Computed values

## the gas-phase dissociation SnMe3(OH)⁺ → SnMe2(OH)⁺ + CH3
ωB97M-V//ωB97X-D3(BJ) results
remark: not checked against measurements
ΔE of dissociation at 0 K: 0.70 eV

## dissociation of gaseous SiCl2I⁺ into SiCl2 and I⁺
ωB97M-V//ωB97X-D3(BJ) results
remark: not checked against measurements
ΔE of dissociation at 0 K: 3.97 eV